| Formula | Symmetry | Case | Method | Remark | Result |
|---|---|---|---|---|---|
| rock-salt lead(II) selenide | - | (001) slab, 18.5 Å thick | PET-OMat-S (machine-learned potential) | - | surface energy 0.15 J/m² |
| Hf2SnS6 | C2/m | - | r2SCAN+D3(BJ) | - | calculated band gap 1.04 eV |
| Pb2ZrTiO6 (PZT 50/50) | P4mm | neutral vacancy on the oxygen sublattice (V_{O}) (next to 1 Ti), 30 atoms per supercell | HSE03 | doubtful | net spin moment of the cell 0.499 μB; largest spin moment on one atom 0.216 μB |
| Pb2CdS2Se | P-3m1 | (10-10) slab, 10.7 Å thick | DFT (PBEsol) | - | mean distance to the nearest neighbour 2.707 Å; distance between the film's outermost nuclei 9.157 Å; shortest distance between two atoms 2.532 Å |
| L10 CoPt | - | (110) slab, 7.5 Å thick | MEAM (force field) | - | surface energy 2.38 J/m² |
| PtSSe | P3m1 | sheet, 1 layer | DFT (PBEsol) | doubtful | electron affinity 4.08 eV |
| FeCl2 (iron(II) chloride) | R-3m | 2D sheet, N = 3 layers | PW91 | - | density of states within about 0.2 eV of the Fermi level 0.751 states/eV per atom; spin polarisation near the Fermi level -100 %; largest spin moment on one atom 3.429 μB |
| Cu2SeO5 | C2/m | - | DFT (LDA) | - | largest spin moment on one atom 0.015 μB |